First-principles data

a single Mo adatom on Cu(111) with a quarter monolayer of S
functional: PBEsol
remark: the same calculation in r2SCAN+rVV10 missed its lab check on metal adatoms; the added element's arrangement is assumed
ΔE_ads from the free atom (negative = exothermic): -6.124 eV